Calculated properties

compound & symmetry & system & functional & result \\
\hline
Sc3BiN & Pm-3m & on the lattice of Sc3InN & HSE06 & D(E) averaged from about 0.2 eV below to about 0.2 eV above E$_{F}$ 0.621 states/eV per atom; shear modulus (VRH average) 59.70 GPa; polycrystalline Young's modulus (Hill) 153.3 GPa; elastic constant C$_{11}$ 194.2 GPa; elastic constant C$_{12}$ 80.35 GPa; elastic constant C$_{44}$ 61.61 GPa \\
Zr$_{3}$Sb$_{4}$ & I4/mmm & - & vdW-DF3-opt1 & D(E) averaged from about 0.2 eV below to about 0.2 eV above E$_{F}$ 0.508 states/eV per atom \\
RuRh$_{4}$Ni$_{5}$ & P3m1 & - & LDA & D(E) averaged from about 0.2 eV below to about 0.2 eV above E$_{F}$ 1.778 states/eV per atom; spin polarization ratio near the Fermi energy -29.38 %; maximum spin magnetic moment on a single atom 0.709 Bohr magnetons \\
Ag$_{8}$Ge & I4/mmm & - & PBEsol & D(E) averaged from about 0.2 eV below to about 0.2 eV above E$_{F}$ 0.240 states/eV per atom \\